{"compound": "Pt3Ni2Cd", "space_group": "P4/mmm", "method": "LDA", "atomic volume [Å³ per atom]": 13.8}
{"compound": "Zr2PdZn3In2", "space_group": "P-4m2", "method": "MACE-MPA-0 (machine-learned potential)", "remark": "without LO-TO splitting", "highest phonon wavenumber at q = 0 (without LO–TO splitting) [1/cm]": 202}
{"compound": "IrNi2GaB", "space_group": "P4/mmm", "method": "OFR2", "atomic volume [Å³ per atom]": 11.7}
{"compound": "ZrTa2N", "space_group": "P4/nmm", "method": "HSE06", "min. optical phonon freq. at Γ (imag. as negative) [1/cm]": 76.88}
{"compound": "Pb4Cd2Se5Te", "space_group": "P-3m1", "method": "MACE-MPA-0 (machine-learned potential)", "ΔHf [eV atom⁻¹]": -0.51}
{"compound": "Eu2Mg2SiGe", "space_group": "Pmc21", "method": "PBEsol", "vL (polycrystal) [km/s]": 4.316, "vt (polycrystal) [km/s]": 2.610, "Debye temperature from elastic wave velocities [K]": 301.9}
{"compound": "AgInSn2", "space_group": "P4/mmm", "system": "[100]–[001] shear strain: +6.75%", "method": "r2SCAN", "remark": "doubtful", "energy difference ΔE with respect to the unstrained lattice [meV/atom]": 1.504}
{"compound": "SrCaCdAsSb", "space_group": "Cmc21", "method": "HSE06", "atomic volume [Å³ per atom]": 29.7}
{"compound": "La2CoRh2Ni", "space_group": "C2/m", "method": "MACE-MPA-0 (machine-learned potential)", "vt (polycrystal) [km/s]": 1.783, "Debye temperature from elastic wave velocities [K]": 228.8}
{"compound": "delafossite AgInO2", "space_group": "R-3m", "system": "+1% uniaxial strain along [11-20]", "method": "LDA", "energy difference ΔE with respect to the unstrained lattice [meV/atom]": 0.580, "tension-positive uniaxial stress [GPa]": 1.298}
{"compound": "BiSAt", "space_group": "P2_1/m", "method": "PBE0", "calculated E_gap [eV]": 2.52}
{"compound": "ZnCd2HgS4", "space_group": "P-42m", "method": "HSE06", "ΔHf [eV atom⁻¹]": -0.69}
{"compound": "Al6NP5", "space_group": "Pmm2", "method": "GFN1-xTB (tight binding)", "atomic volume [Å³ per atom]": 19.9}
{"compound": "Ba2CdB2O6", "space_group": "C2/m", "method": "SCAN", "remark": "doubtful: it includes the strain energy of another functional's geometry", "ΔHf [eV atom⁻¹]": -2.75}
{"compound": "Rb2HfCl2Br4", "space_group": "C2/m", "method": "r2SCAN", "ΔHf [eV atom⁻¹]": -2.09}
{"compound": "MoF2Cl2", "space_group": "P2/c", "system": "P = 4.5 GPa", "method": "vdW-DF2", "atomic volume [Å³ per atom]": 18.4}
{"compound": "HfAl5", "space_group": "Cmmm", "system": "-1% uniaxial strain along [001]", "method": "PBEsol", "remark": "without LO-TO splitting", "highest phonon wavenumber at q = 0 (without LO–TO splitting) [1/cm]": 328}
{"compound": "VNb4", "space_group": "C2/m", "method": "r2SCAN", "average nearest-neighbor distance at the 14-coordinate V site [Å]": 2.974}
{"compound": "BiAlS3", "space_group": "P2_1/m", "method": "LDA", "ΔHf [eV atom⁻¹]": -0.79}
{"compound": "4H-ZnS", "method": "HSE12", "calculated direct band gap [eV]": 3.795, "lab value": "band gap = 3.85 eV (4H)"}
{"compound": "Ta6ZnGa2Al3", "space_group": "C2", "method": "r2SCAN", "atomic volume [Å³ per atom]": 16.3}
{"compound": "Ta3RuN4", "space_group": "P-6m2", "method": "r2SCAN", "atomic volume [Å³ per atom]": 10.8}
{"compound": "Nb4CN3", "space_group": "Pm", "method": "MACE-MPA-0 (machine-learned potential)", "VRH shear modulus G [GPa]": 62.53, "modulus of elasticity (Hill average) [GPa]": 172.9, "Poisson's ratio (Voigt–Reuss–Hill average)": 0.383, "vL (polycrystal) [km/s]": 6.697, "vt (polycrystal) [km/s]": 2.922, "Debye temperature from elastic wave velocities [K]": 428.3}
{"compound": "Ta5V", "space_group": "P2/m", "method": "HISS", "electronic DOS in a window of about ±0.4 eV centered on the Fermi energy [states/eV per atom]": 0.943}
{"compound": "Y2Se3", "space_group": "R-3c", "system": "lattice parameters set to La2Se3 values", "method": "HSE06", "calculated E_gap [eV]": 2.89}
{"compound": "CaV2O6", "space_group": "C2/m", "method": "r2SCAN", "ΔHf [eV atom⁻¹]": -2.82, "lab value": "formation enthalpy = -2.6895 eV/atom (298 K)"}
{"compound": "KNaZn2As2", "space_group": "P-3m1", "method": "PET-OMat-S (machine-learned potential)", "atomic volume [Å³ per atom]": 25.1}
{"compound": "BaYSe2F", "space_group": "P4/mmm", "system": "(001)-plane biaxial strain: -1%", "method": "HISS", "calculated direct band gap [eV]": 3.119}
{"compound": "Na2SnGeCl6", "space_group": "R3", "method": "PET-MAD-S 1.6 (machine-learned potential)", "C44 [GPa]": 4.63, "Poisson's ratio (Voigt–Reuss–Hill average)": 0.269, "vL (polycrystal) [km/s]": 2.240, "vt (polycrystal) [km/s]": 1.258, "Debye temperature from elastic wave velocities [K]": 133.5}
{"compound": "Pb3Ge5", "space_group": "Pmm2", "method": "PET-MAD-S 1.6 (machine-learned potential)", "ΔHf [eV atom⁻¹]": 0.18}
{"compound": "NaAuAl2Se4", "space_group": "I-4", "method": "PBEsol", "remark": "doubtful", "ε∞ (isotropic average)": 7.080, "directionally averaged long-wavelength refractive index": 2.661}
{"compound": "ScAg5", "space_group": "P4/mmm", "method": "HSE06", "electronic DOS in a window of about ±0.2 eV centered on the Fermi energy [states/eV per atom]": 0.363}